First-principles data

| Compound | Symmetry | Case | Method | Remark | Magnetic moment [μB/atom] | experiment |
|---|---|---|---|---|---|---|
| MgCo6As3P | P-6m2 | - | PBE | - | 0.00 | - |
| Cr2As | P4/nmm | +2% biaxial strain in the (001) plane, other dimensions held | PBE | doubtful | 0.00 | - |
| CoCr2O4 | F-43m | - | PBEsol | - | 0.84 | CoCr2O4 (phase not stated): saturation moment per atom 0.0257 μB (4.2 K, measured at 10 kOe) |
| CeBiSe2Cl2 | P4mm | - | LDA (VWN) | - | 0.14 | - |
| NiMn | Amm2 | - | rev-vdW-DF2 | - | 0.00 | - |
| Mn2Ir3Au3 | P-4m2 | - | PW91 | - | 0.93 | - |
| Nb3Fe2CoB | Fd-3m | - | PBE | - | 0.57 | - |
| ScCoO3 | P4mm | at 3 GPa | TPSS | - | 0.40 | - |
| Fe2PtNi9 | Cmmm | - | PBEsol | - | 0.96 | - |
| FeCoNi2 | Pmm2 | +0.8% biaxial strain in the (010) plane | PBEsol | - | 1.39 | - |
| Ba2SbVO6 | P4/mmm | spins ferromagnetic | HSE06 | - | 0.18 | - |
| Ba2FeNbO6 | P4/mmm | - | PBEsol | - | 0.42 | - |
| LaCeBr6 | P-6 | +3% uniaxial strain along [0001] | PBE+D3 | - | 0.12 | - |
| MnPtCo6 | P4/mmm | +1.12% shear strain between [001] and [100] | PBEsol | not the ground state | 1.45 | - |
| Eu3PBi | P-6m2 | - | LDA | - | 4.19 | - |
| Mn4Ga3Al | Pmmm | - | rev-vdW-DF2 | - | 1.17 | - |